First-principles data

Within HISS, a lanthanum substitutional on potassium in cubic K<sub>2</sub>HfTaO<sub>6</sub> (Fm-3m, no. 225) (1 in 8) is found to have an electronic DOS in a window of about ±0.4 eV centered on the Fermi energy of 0.242 states/eV per atom.

Within r2SCAN, a neutral germanium-on-silicon antisite defect in tetragonal MoGeSi (P4/nmm, no. 129) (24-atom cell) is found to have an electronic DOS in a window of about ±0.4 eV centered on the Fermi energy of 0.127 states/eV per atom.

Pb substituting for Al in YSc2Al (P4mm) (1 in 8) was studied in r²SCAN+rVV10, where its electronic DOS in a window of about ±0.4 eV centered on the Fermi energy equals 1.128 states/eV per atom.

monoclinic Co<sub>2</sub>Ni<sub>4</sub>CuPt<sub>3</sub> (C2, no. 5) was studied in PBEsol, where its total magnetic moment per atom equals 0.68 μ_B/atom.

the monoclinic ZnBi<sub>2</sub>O<sub>4</sub> (010) surface (C2/m, no. 12) (6.8 Å film) was studied in r2SCAN, where its E<sub>vac</sub> − E<sub>VBM</sub> equals 5.66 eV.

the tetragonal Mg<sub>2</sub>ZrRh (100) surface (I4/mmm, no. 139) (8.6 Å film) was studied in PBEsol, where its electron work function equals 3.72 eV.

Within HSEsol, NaNpCO5 (Pmn21) is found to have a largest atomic spin magnetic moment of 1.560 μB.

Within r2SCAN, a tellurium substitutional on selenium (next to 1 Pd and 3 Rh) in orthorhombic Rh<sub>5</sub>PdSe<sub>8</sub> (F222, no. 22) (1 in 16) is found to have a substitution energy E<sub>sub</sub> of 0.21 eV.

A selenium substitutional on indium in cubic In<sub>2</sub>Si<sub>2</sub>O<sub>7</sub> (indium disilicate) (Fd-3m, no. 227) (1 in 8) was studied in r2SCAN (remark: doubtful: the cell isn't fully relaxed), where its total magnetic moment per cell equals 1 μB and its largest atomic spin magnetic moment equals 0.288 μB.

Within HSE06, the (110) surface of BaYPt2 (P4/mmm) (10.1 Å film) (remark: doubtful) is found to have an electronic DOS in a window of about ±0.2 eV centered on the Fermi energy of 0.423 states/eV per atom.

Li substituting for Ag (6-fold site) in Zr3Ag3S8 (R-3m) (1 in 6) was studied in r2SCAN, where its cell parameter a equals 7.571 angstrom, its lattice constant c equals 18.76 angstrom, its avg. dopant–NN distance (6 neighbors) equals 2.674 angstrom and its ΔV<sub>atom</sub>/V<sub>atom</sub> equals -0.630 %.

Within r2SCAN, a neutral magnesium-on-barium antisite defect in trigonal BaMgAu (P31m, no. 157) (27-atom cell, from the pure elements) is found to have a defect formation energy of 0.73 eV.

cubic MnRhCoSi (F-43m, no. 216) was studied in PBEsol, where its calculated band gap E<sub>g</sub> equals 0.00 eV.

Within HSEsol, the LuVO<sub>3</sub> perovskite (100) surface (11.1 Å film) (remark: doubtful: the result may have an error that comes from the set-up or the analysis) is found to have a largest atomic spin magnetic moment of 1.614 μB.

A tellurium substitutional on iodine (site 3 of 6) in trigonal MgI<sub>2</sub> (magnesium iodide) (P3m1, no. 156) (1 in 24) was studied in r²SCAN+D4, where its substitution energy E<sub>sub</sub> equals 2.44 eV.

Within SevenNet-0 (machine-learned potential), monoclinic YWN<sub>3</sub> (C2/m, no. 12) (remark: doubtful: it relaxed to a cell whose proportions differ from the given one's by over 8%) is found to have an atomic volume of 14.5 A^3/atom.

orthorhombic Fe<sub>2</sub>CoNi<sub>5</sub> (Cmmm, no. 65) was studied in HSE06, where its atomic volume equals 11.4 A^3/atom.

A tungsten substitutional on vanadium in hexagonal Ti<sub>3</sub>VC<sub>2</sub> (P6<sub>3</sub>/mmc, no. 194) (1 in 8) was studied in PBEsol+DMFT, where its maximum PM-phase persistent d-shell moment equals 1.322 μB and its largest instantaneous d-shell moment m<sub>inst</sub> equals 2.444 μB.

A nanosheet of hexagonal Co<sub>2</sub>AsTe<sub>2</sub> (P6<sub>3</sub>/mmc, no. 194) (2 layers) was studied in PBEsol+DMFT, where its maximum PM-phase persistent d-shell moment equals 0.110 μB, its largest instantaneous d-shell moment m<sub>inst</sub> equals 1.350 μB and its quasiparticle mass enhancement 1/Z equals 1.254.

Within HSE06, tetragonal CaRh<sub>2</sub>GaSi (P4/nmm, no. 129) (remark: doubtful: it includes the strain energy of another functional's geometry) is found to have a formation energy per atom of -1.02 eV atom⁻¹.

Within MACE-MPA-0 (machine-learned potential), orthorhombic ScAsTe (Pnma, no. 62) is found to have a bulk modulus of 58 GPa.

Within HSE06+D3, monoclinic HfTi<sub>2</sub>S<sub>3</sub>Se<sub>3</sub> (Cm, no. 8) is found to have a calculated band gap E<sub>g</sub> of 0.52 eV.

the monoclinic Mo<sub>3</sub>Al<sub>8</sub> (100) surface (C2/m, no. 12) (9.0 Å film) was studied in PBEsol, where its surface formation energy equals 2.44 J/m^2.

Within vdW-DF-C09, tetragonal perovskite potassium niobate is found to have a calculated largest spacing between adjacent energy levels near the Fermi level of 1.459 eV and a calculated electronic gap between occupied and empty levels of 1.459 eV.